crystal & symmetry & case & method & remark & specific surface energy [J/m2] \\
\hline
Cs$_2$Si$_2$Te$_5$(110) slab & P2$_1$3 & - & r2SCAN+rVV10 & - & 0.2 \\
Y4Si3H4Br4F10 & C2/m & (11-3) surface & r²SCAN & perhaps lowered by a distortion & 0.3 \\